First-principles data

crystal & symmetry & case & functional & result \\
\hline
K2W3O9 & P-3m1, #164 & [11-20] axis strained uniaxially by -1% & PBEsol & lattice constant a 5.488 Å; lattice constant c 6.756 Å; density 7.336 g/cm³; mean distance to the nearest neighbour 2.046 Å; shortest distance from O to its first shell of neighbours 1.925 Å; longest distance from O to its first shell of neighbours 1.959 Å \\
Ga2SeS & P-6m2 & -1% uniaxial strain along [1-100] & PBE+D3(BJ) & lattice constant a 3.667 Å; lattice constant c 15.74 Å; density 4.510 g/cm³; mean distance to the nearest neighbour 2.410 Å; shortest distance from S to its first shell of neighbours 2.371 Å; longest distance from S to its first shell of neighbours 2.378 Å \\
SrSb2Cr2O8 & R-3, #148 & - & PBE+U & lattice constant a 5.342 Å; lattice constant c 21.98 Å \\
TiSnS2Se2 & - & two-dimensional crystal & PBE & lattice constant a 3.578 Å; lattice constant b 6.507 Å; mean distance to the nearest neighbour 2.544 Å; height between the outermost atoms 3.253 Å; shortest distance from Ti to its first shell of neighbours 2.460 Å; longest distance from Ti to its first shell of neighbours 2.623 Å \\